Calculated properties

B2 MnPd (Pm-3m), Re substituting for Mn, 1 in 16 by PBEsol+DMFT -> largest lasting magnetic moment of any d shell in the paramagnetic regime 4.041 μ_B, largest unscreened (instantaneous) d-shell local moment 4.116 μ_B
ZrRhAu (I4mm) by r2SCAN -> DOS near E<sub>F</sub> (about ±0.2 eV) 0.591 states/eV per atom, ⟨v<sub>F</sub>⟩ 3.037 10⁵ m/s
Br<sub>6</sub>Li<sub>2</sub>Pd (P-31m), neutral vacancy on the Li sublattice, 27-atom simulation cell by HISS -> computed max. energy gap near E<sub>F</sub> 1.712 eV, total magnetization of the cell 1 μ_B, maximum site-projected spin moment 0.134 μ_B
GaGeSe (R-3m), 2D form, 2L by SCAN+rVV10 -> ionisation energy 5.2 eV